With r2SCAN, we obtain for the CaMgS₂ (101̄4) surface [R3̄m, no. 166] an IP of 5.3 eV. Calculations on the Ca₄RuO₆ (112̄0) surface [R3̄c, no. 167] with r2SCAN yield an IP of 2.8 eV. With r2SCAN+rVV10, we obtain for the (001) surface of Cs2TeSe3 [P21/c] an IP of 5.3 eV. With r2SCAN, we obtain for the Bi₂Te₄O₁₁ (101) surface [C2/c, no. 15] an IP of 6.0 eV. With r2SCAN, we obtain for the GaAl₂P₃ (010) surface [Cc, no. 9] an IP of 5.9 eV. Calculations on the alpha-strontium metasilicate (101̄) surface with r2SCAN yield an IP of 6.5 eV. With r2SCAN, we obtain for the NaGaSi₂O₆ (110) surface [C2/c, no. 15] an IP of 7.9 eV. With r2SCAN, we obtain for the CaAuP (112̄4) surface [P6₃/mmc, no. 194] an IP of 3.7 eV.